Calculated properties

| Crystal | Space group | Functional | Lattice constant a [Å] | Lattice constant c [Å] |
|---|---|---|---|---|
| Ag<sub>3</sub>La<sub>4</sub>Pd | #123 | r2SCAN meta-GGA | 3.766 | 15.19 |